First-principles data

Formula & Space group & Theory & Result \\
\hline
rhombohedral In$_{2}$Al$_{5}$As$_{6}$P & #160 & DFT-HSE06 & theoretical min. direct gap 1.784 eV; reciprocal of the direction-averaged inverse hole effective mass 0.290 m0 \\
monoclinic ordered Mg$_{0.5}$Zn$_{0.5}$SiP$_{2}$ & #8 & DFT-PBEsol & transverse wave speed c$_{T}$ in a polycrystalline solid 3.676 km/s; Debye temperature from elastic constants 451.6 K \\
rhombohedral Mo$_{2}$Ru$_{4}$RhAl & #166 & MACE-MPA-0 (machine-learned potential) & bulk modulus 307 GPa \\
monoclinic Tl$_{2}$SrPb$_{2}$Se$_{4}$ & #12 & r²SCAN0 & theoretical min. direct gap 2.186 eV \\